Calculated properties

Crystal & Space group & System & Method & Result \\
\hline
tetragonal CaZn4Al2 & I4/mmm, No. 139 & - & r2SCAN+D3(BJ)-ATM & electronic DOS in a window of about ±0.2 eV centered on the Fermi energy 0.380 states/eV per atom \\
rhombohedral Ti3WRu4(11-20) surface & R-3m, No. 166 & 10.8 Å thick film & r2SCAN & vacuum work function 4.60 eV \\
TaNbWMo & P4mm & (110) surface, 9.0 Å film & r2SCAN & vacuum work function 4.67 eV \\
rock-salt ZrN & Fm-3m & neutral Zr vacancy, 32-atom cell & r2SCAN & average displacement of first-nearest-neighbor atoms away from the defect site 0.072 Å; max. displacement of host atoms 0.072 Å \\
tetragonal La7Bi2SbN2 & I4/mmm, No. 139 & neutral O interstitial, 24-site supercell, all Δμ = 0 relative to the elemental phases & PBEsol & formation enthalpy -4.00 eV \\
hexagonal Nb2BGe & P63/mmc, No. 194 & Si on the Ge site, 1 out of 8 & PBEsol & electronic DOS in a window of about ±0.4 eV centered on the Fermi energy 0.438 states/eV per atom \\
tetragonal TlCuS & P4/nmm, No. 129 & freestanding sheet, 1L & G0W0+BSE & Eb^exc of the direct-exciton ground state 0.400 eV; lowest optically allowed excitonic transition energy 1.000 eV \\
CaMgAu5 & I-4m2 & - & LDA & electronic DOS in a window of about ±0.4 eV centered on the Fermi energy 0.339 states/eV per atom \\
monoclinic Y2Sc3GaN6(100) surface & C2/m, No. 12 & 13.7 Å thick film & HSE06 & computed band gap Eg 1.41 eV \\
TiCoNiAl5 & I4mm & - & r2SCAN & mean atomic volume 13.6 Å3/atom \\
tetragonal BaMgGa3 & I-4m2, No. 119 & neutral B interstitial, 25 atoms per supercell & WC & electronic DOS in a window of about ±0.4 eV centered on the Fermi energy 0.366 states/eV per atom \\
trigonal Ta2Sn3SSe9 & P3m1, No. 156 & - & HSE06+D3(BJ) & electronic DOS in a window of about ±0.4 eV centered on the Fermi energy 0.222 states/eV per atom \\